antifluorite Rb2O (Fm-3m): theory against experiment

### Lattice constant a
| source | value | notes |
|---|---|---|
| LDA | 6.535 Å | calculated |
| BLYP | 6.99 Å | calculated |
| PBE0 | 6.766 Å | calculated |
| LAK | 6.764 Å | calculated |
| PBEsol | 6.692 Å | calculated |
| HSE06 | 6.774 Å | calculated |
| B3LYP | 6.874 Å | calculated |
| BEEF-vdW | 6.96 Å | calculated |
| r2SCAN+D4 | 6.73 Å | calculated |
| r2SCAN | 6.749 Å | calculated |
| revTPSS | 6.786 Å | calculated |
| revPBE+D3 | 6.818 Å | calculated |
| PBE | 6.867 Å | calculated |
| r2SCAN0 | 6.697 Å | calculated |
| experiment | 6.71 Å | fluorite |
| experiment | 6.754 Å | fluorite or antifluorite type |

### Formation energy
| source | value | notes |
|---|---|---|
| BLYP | -0.991 eV/atom | calculated |
| PBE0 | -0.876 eV/atom | calculated |
| r2SCAN | -1.059 eV/atom | calculated |
| PBEsol | -0.969 eV/atom | calculated |
| LDA | -1.188 eV/atom | calculated |
| PBE | -0.894 eV/atom | calculated |
| rVV10 | -1.12 eV/atom | calculated |
| LAK | -1.109 eV/atom | calculated |
| SevenNet-l3i5 (machine-learned potential) | -0.914 eV/atom | calculated |
| HSE06 | -0.852 eV/atom | calculated |
| PET-OMATPES (a learned potential that was trained on r2SCAN), at its own relaxed structure and not DFT's | -1.14 eV/atom | calculated |
| revTPSS | -0.913 eV/atom | calculated |
| optB86b-vdW | -1.096 eV/atom | calculated |
| HSEsol | -0.931 eV/atom | calculated |
| experiment | -78.9 kcal/mol, or -1.14 eV/atom | formation enthalpy, marked doubtful in source |

### Density
| source | value | notes |
|---|---|---|
| PBE | 3.83 g/cm³ | calculated |
| PBEsol | 4.127 g/cm³ | calculated |
| r2SCANh | 4.07 g/cm³ | calculated |
| r2SCAN+U+rVV10 | 4.14 g/cm³ | calculated |
| HSE06 | 3.995 g/cm³ | calculated |
| rev-vdW-DF2 | 4.03 g/cm³ | calculated |
| HSE06+D3 | 4.31 g/cm³ | calculated |
| r2SCAN | 4.04 g/cm³ | calculated |
| r2SCAN+rVV10 | 4.14 g/cm³ | calculated |
| experiment | 4 g/cm³ | cubic, 298 K |